First-principles data

At the RPBE on rescaled rev-vdW-DF2 geometries level, Cu in place of one Si atom in the top plane of the Si-terminated NiSi2(111) surface (remark: the same calculation in rev-vdW-DF2 missed its lab check on pure metals) shows a ΔE_sub (Cu from Cu(s), Si to Si(s)) of 0.43 eV and a ΔE_seg (this site minus the equivalent site at 4.6 Å depth) of 0.63 eV.

At the r2SCAN ΔSCF on r2SCAN+rVV10 geometries level, an O atom (in C5H7O2; bonded to C, and to Al of the surface; accepting an H bond from O; one of 2 alike) of reacted acetylacetone (enol) (split into C5H7O2 (on Al) and H (on O)) on clean (0001)-oriented α-Al₂O₃ surface (adsorbate coverage of 0.73 per nm²) (remark: not checked against measurements; other products may be lower) shows an O 1s binding energy shift relative to O bonded to C in gas-phase acetylacetone of 0.21 eV, an initial-state part of the O 1s shift (relative to O bonded to C in gaseous Hacac) of 1.15 eV and a final-state (screening) part of the O 1s shift (relative to O bonded to C in gaseous Hacac) of -0.94 eV.

At the BEEF-vdW on rescaled rev-vdW-DF2 geometries level, one B-for-Si substitution 2.5 Å deep in tetragonal WSi₂(112) with Si termination (remark: the same calculation in rev-vdW-DF2 missed its lab check on pure metals) shows a formation energy of substitutional B at the Si site relative to BH₃(g) − 3/2 H₂(g) and Si(s) of 0.12 eV and a ΔE_seg (this site minus the equivalent site at 4.4 Å depth) of -0.67 eV.

At the HSE06 level, NH occupying one S site in an unsupported 1T-phase SnS₂ monolayer (remark: the defect holds the carrier little better than the perfect sheet does; such values missed their lab check) shows a (2+/0) defect level above the top of the valence band of 0.08 eV, a (2+/0) defect level below the bottom of the conduction band of 2.45 eV and a CTL (+2/0) w.r.t. vacuum of -7.37 eV.

At the LC-ωPBE level, a Si dangling bond back-bonded to three C atoms near the SiO₂/4H-SiC(1-100) interface (0.3 Å into the 4H-SiC from interface 2, total charge 0, reaction: Si• + H2 → Si-H + H) (remark: one path at one site in one model; the same calculation in HSE06 missed its lab check) shows a relative energy of the initial state (zero: separated neutral dangling bond and H₂ gas molecule) of 0.19 eV, an apparent reaction barrier measured from the isolated neutral dangling bond and gaseous H₂ of 0.88 eV and a ΔE of reaction, isolated reactants to isolated products of 0.65 eV.

At the r2SCAN with semicore states level, an O atom (bonded to 1 In and 2 Ga at 1.82 to 2.29 Å) in InGaZnO₄ (amorphous, quench rate = 3 K/ps) (melt-quench model no. 8, without defects) (remark: such values missed their lab check; a learned potential made the glass) shows a ¹⁷O quadrupole coupling constant (C_Q) of 4.47 MHz.

According to ωB97M-V/SMD//B3LYP-D4, the aqueous oxidation of the Si-Sb bond of SiH2(OH)-SbH2 (a cluster model of antimony-doped silicon) by HO2⁻ (extra explicit H2O: 3, etchant: 1 mol/L, reaction type: multistep oxidation) (remark: this method missed its lab check) has a gas-phase electronic energy component of the Gibbs free energy of activation at 25 °C of 16.7 kJ mol⁻¹, an implicit solvation contribution to the free energy barrier at 25 °C of 10.2 kJ mol⁻¹, a ZPE correction to the activation free energy at 25 °C of 0.8 kJ mol⁻¹, a thermal enthalpy contribution to the Gibbs free energy of activation at 25 °C of -2.8 kJ mol⁻¹ and a −TΔS‡ at 25 °C of 7.5 kJ mol⁻¹.

At the rev-vdW-DF2 level, the reaction Ru(OH)* → RuO* + H* on Al-terminated RuAl(100) (remark: this method missed its lab check) shows a forward activation barrier from the adsorbed reactant of 1.03 eV.

According to HSE06 + transition-state theory with a kT/h prefactor, a Si dangling bond (backed by two O and one Si) near the interface of SiO2 on Si(110) (1.4 Å into the amorphous SiO2 from interface 1, total charge 0, reaction: Si• + HF → Si-F + H) (remark: one path at one site in one model; the released atom ends up bonded, not free; more than one step, with one saddle converged; not checked against measurements) has a lg(kf/s⁻¹), ZPE-corrected, at 125 °C of 10.4, a lg(kf/s⁻¹), ZPE-corrected, at 400 °C of 11.6, a log10 of the reverse-reaction rate per second with zero-point vibrational energy correction, 125 °C of -5.6 and a log10 of the reverse-reaction rate per second with zero-point vibrational energy correction, 400 °C of 2.2.

At the scalar-relativistic Hartree-Fock level, an isolated pair of neutral Ar and Pt atoms (lowest electronic state found, relative to the separate atoms) (remark: not checked against measurements; lacks spin-orbit coupling, which matters here) shows an interaction energy at a separation of 2.8 Å of 0.305 eV.

At the LDA level, wurtzite ZnO doped with 16.7% Mg on the cation sites ((0001) film, in-plane biaxial strain 0%, a single quasi-random Zn₄₀Mg₈O₄₈ configuration) (remark: not checked against measurements) shows a static dielectric constant in the c-plane, strain-clamped of 8.33 and a c-axis static dielectric constant, strain-clamped of 9.17.

According to rev-vdW-DF2 on r2SCAN+rVV10 geometries, one Ar atom in amorphous GeS2 (at one cell's bottleneck, in a ring of 9 Ge and 9 S atoms, centred 2.43 Å from the nearest atom of the undisturbed glass, closest contact Ar to S 3.12 Å) (remark: not checked against measurements; a learned potential made the glass; the top is approximate, as no saddle converged) has an activation energy of permeability (peak of the lowest-barrier path across the glass, gas-phase reference) of 0.32 eV and a bottleneck energy of the easiest diffusion path through the glass, relative to the most stable site of 0.57 eV.

At the r2SCAN+rVV10 level, tetragonal Hf₀.₅Zr₀.₅O₂ (P42/nmc) whose cation sites are 6.25% La and 6.25% Y and whose O sites are 3.12% vacant for charge compensation (fully relaxed Hf₁₄Zr₁₄La₂Y₂O₆₂ supercell, one special quasi-random structure) (remark: this method missed its lab check) shows a total energy difference with respect to the polar Pca2_1 polymorph of -11.7 meV per formula unit.

According to rev-vdW-DF2, the band of the symmetric N-C stretch of CH3 bonded to N (mixed with the rock of CH3 bonded to N; one mode per cell) at the reacting site after the step O-Hf(C5H5)(NMe2)2* → O-HfH(C5H5)(NMe2)* + MeN=CH2 (earlier: HfCp(NMe2)3 binds at O-H and loses NMe2 as HNMe2) on Q³ α-cristobalite SiO₂(101) surface (4.9 SiOH nm⁻²) (simulation cell of 1.6 nm²) (remark: the product may have lower forms) has an avg. bond length (stretching bonds) of 1.460 Å.

At the LAK on r2SCAN geometries level, an O atom (bonded to 1 In, 2 Ga and 1 Zn; 2.99 Å from the defect) at interstitial H (charge -1; as a hydroxyl; nearest metals Zn at 2.3 Å, Zn at 2.5 Å, In at 2.6 Å, In at 2.6 Å and In at 2.9 Å) in amorphous multicomponent oxide with In, Ga and Zn cations in a mole ratio of 3:1:2 (remark: such values missed their lab check; a learned potential made the glass; it may ionize in a larger cell; metals trap two of the electrons, and in HSE06 such forms are almost never as stable as charge +1; the sign means little, as η is near 1) shows a ¹⁷O quadrupole coupling constant (C_Q) of -3.40 MHz.

At the GGA-PBEsol level, Si-site vanadium in TiSi₂ (space group Fddd, orthorhombic) (a < b < c) (remark: not checked against measurements) shows a formation energy relative to the most stable V site in the extreme Ti-rich limit, where a native defect has zero formation energy of 0.10 eV, a formation energy relative to the most stable V site in the extreme Si-rich limit, where a native defect has zero formation energy of 5.40 eV and a formation energy above that of the most favorable V site, for chemical potentials at the middle of their allowed range of 2.75 eV.

According to HSE06 on r2SCAN+rVV10 geometries, tetragonal HfO₂ in P42/nmc with Y at 6.25% of the cation sites, compensating O vacancies at 1.56% and non-compensating O vacancies at 1.56% of the O sites (fully relaxed Hf₃₀Y₂O₆₂ supercell, one special quasi-random structure) (remark: not checked against measurements; the tetragonal cell is distorted, and is tetragonal only on average) has a computed band gap (counting any defect levels) of 2.27 eV.

According to DD-PBE0, one N atom replacing one O atom in amorphous In-Ga-Zn oxide (In:Ga:Zn atomic ratio 2:1:2) (where the removed O had bonds to Zn (1.88 Å), Ga (2.07 Å) and In (2.16 and 2.34 Å)) (remark: a learned potential made the glass; not checked against measurements, and a related check on crystals missed; a single hole may be bound too weakly; one site in one model) has a (+/0) defect level below the bottom of the conduction band of 1.01 eV, a (0/-) defect level below the bottom of the conduction band of 1.13 eV, a (+/0) defect level above the top of the valence band of 2.08 eV and a (0/-) defect level above the top of the valence band of 1.96 eV.

At the rev-vdW-DF2//r2SCAN+rVV10 level, the reaction Ru(EtCp)2 → C14H17Ru* + H* (by C-H scission; Ru(EtCp)2 = bis(ethylcyclopentadienyl)ruthenium) at a full inhibitor layer of bis(dimethylamino)dimethylsilane (bound by SiMe2(NMe2)2 → SiC4H12N* + C2H6N*; 1.3 per nm²), less one molecule per cell, on clean W(110) (supercell area of 1.48 nm²) (remark: not checked against measurements) shows a transition-state energy relative to the separated reactants of -2.23 eV, an Ea from the adsorbed state of 0.60 eV, an ETS(inhibited) − ETS(uninhibited), each at its best site of 1.22 eV and a reaction energy from the separated reactants to the adsorbed products of -3.16 eV.

At the transition-state theory on ωB97M-V//PBE0-D3(BJ) level, the gas-phase reaction ZnH(NEtMe) → Zn + HNEtMe (remark: not checked against measurements; spin-contaminated) shows a log10(k∞/s⁻¹) at 200 °C of -15.3, a log10(k∞/s⁻¹) at 300 °C of -10.3 and a log10(k∞/s⁻¹) at 400 °C of -6.7.

According to r2SCAN-D4/SMD//B3LYP-D4 with no outer waters and a literature proton hydration energy, the deprotonation of aqueous [Cr(NH₃)₃(H₂O)₃]³⁺ to give [Cr(NH₃)₃(OH)(H₂O)₂]²⁺ and H⁺ (remark: the same calculation in ωB97M-V/SMD missed its lab check; the method's mean absolute error on like measurements is 4.0 log units) has a negative base-10 logarithm of the acid dissociation constant at 25 °C of -1.6.

At the rev-vdW-DF2 on r2SCAN+rVV10 geometries level, the reaction B-O + H2O → B-OH + H-O of one molecule with one B-O bond in Si₂₈B₆P₄O₇₅ glass (a borophosphosilicate with Si, B and P in the atomic proportions 14:3:2) (single site picked for low TS energy, d(B–O) = 1.37 Å, attacked B coordination 3 O, leaving O coordination 1 B + 1 Si, ∠B–O–Si = 123°) (remark: barely checked against measurements; the glass is a bond-switching model; probably about 0.2 eV too low, to judge by coupled cluster on molecules) shows a TS energy (relative to the isolated molecule and bare glass) of 0.52 eV and an activation energy relative to the molecule's lowest-energy state next to the bond of 1.06 eV.

At the transition-state theory on HSE06-D3(BJ)//r2SCAN+rVV10 level, the reaction C (second layer) + Si (top layer) → C (top layer) + Si (second layer) (direct exchange between the top two layers; the two bonded atoms swap places directly, with no adatom or vacancy to help) on Cl-terminated Si(001)-(2×1) under −1.5% biaxial strain (surface supercell of 2.29 nm²) (remark: not checked against measurements) shows a log10 of k in 1/s for the activated step at a temperature of 400 °C of -12.9, a log10 of k in 1/s for the activated step at a temperature of 600 °C of -6.9, a log10 of k in 1/s for the activated step at a temperature of 800 °C of -3.0 and a log10 of k in 1/s for the activated step at a temperature of 1000 °C of -0.4.

At the a collision-limit estimate on r2SCAN-D4//PBE0-D3(BJ) level, the gas-phase reaction Mg(OMe)2 → Mg(OMe) + OMe (remark: not checked against measurements) shows a log10 of the upper limit to the high-pressure-limit rate constant (s⁻¹) at 200 °C of -21.8, a log10 of the upper limit to the high-pressure-limit rate constant (s⁻¹) at 300 °C of -14.8 and a log10 of the upper limit to the high-pressure-limit rate constant (s⁻¹) at 400 °C of -9.9.

According to r²SCAN, the Σ83 (735)[11-2] symmetric tilt grain boundary in rock-salt TaC (remark: not checked against measurements) has a GB energy of 2.445 J/m² and an excess volume per unit interface area of 0.34 Å.

At the HSE06 on r2SCAN geometries level, an O atom (bonded to 2 In and 2 Zn; 3.76 Å from the defect) at an O vacancy holding two H (charge +2; as one H on metal and a hydroxyl; the missing O was bonded to 3 In and 1 Zn; nearest metals In at 2.0 Å, Zn at 2.1 Å, In at 2.3 Å, In at 2.7 Å and Ga at 3.1 Å) in amorphous In-Ga-Zn oxide (In:Ga:Zn = 4:2:3) (remark: such values missed their lab check; a learned potential made the glass) shows a ¹⁷O quadrupole coupling constant (C_Q) of -2.94 MHz.

According to rev-vdW-DF2, the conversion of adsorbed Al(CH₃)₃Cl and adsorbed RhCl₂ into adsorbed Al(CH₃)₂Cl and adsorbed Rh(CH₃)Cl₂ on Al/Rh-terminated RhAl(110) (remark: the saddle is only one stage's, and another may be higher; DFT didn't follow the whole path) has a length of the breaking Al-C bond in the transition state of 3.20 Å, a length of the forming C-Rh bond in the transition state of 2.08 Å, a ν‡ (magnitude of the imaginary frequency, fixed slab) of 31 cm⁻¹, a transition-state net Bader charge of the adsorbate of -1.24 e and a ZPE(TS) − ZPE(reactant state) of 0.00 eV.

At the HSE06 ΔSCF on r2SCAN+rVV10 geometries level, a surface O atom (bonded to H and Hf, and to Hf of the adsorbate; 0.1 Å above the adsorbate-free surface's top heavy atom) beside intact adsorbed HfF4 on hydroxylated m-HfO₂(-111) with terminal and bridging OH coverages of 2.3 and 2.3 nm⁻² (adsorbate coverage of 0.76 per nm²) (remark: its lab check passed, but had no case like this) shows an EB(O 1s) (adsorbate-free surface E_vac = 0, calibrated to one experimental line) of 537.01 eV and an O 1s BE shift from the substrate signal of 1.81 eV.

According to ωB97M-V//ωB97X-D3(BJ), the gas-phase reaction Ir(O)H₂⁻ → IrH₂ + O⁻ (remark: not checked against measurements) has a fragmentation energy at 0 K of 5.11 eV.

According to rev-vdW-DF2, CH₃OH_ads on rhodium (211) has a zero-point energy change on adsorption (ΔZPE) of 0.04 eV, a Bader net charge Q_ads of 0.04 e, a ΔWF on adsorption, 1.07 nm² per adsorbate of -0.48 eV and a wavenumber of the stiffest harmonic adsorbate mode of 3364 cm⁻¹.

According to B2GP-PLYP-D3(BJ)//ωB97X-D3(BJ), gaseous NEt (name: ethylnitrene) has an EA_adiab of 0.20 eV.

According to RPBE + Boltzmann transport with electron-phonon scattering, SrHg₂ (space group P6/mmm, hexagonal) (remark: the same calculation in r2SCAN missed its lab check; the lattice has imaginary phonons at 295 K in one or more functionals) has a ρph along the a axis at 295 K of 39.7 μΩ·cm, a phonon-limited electrical resistivity along c at 295 K of 37.7 μΩ·cm, a resistivity due to phonon scattering at T = 295 K (1/σ_avg, with σ averaged over directions) of 39.0 μΩ·cm and an EMFP at 295 K (ρλ product / phonon-limited resistivity) of 4.39 nm.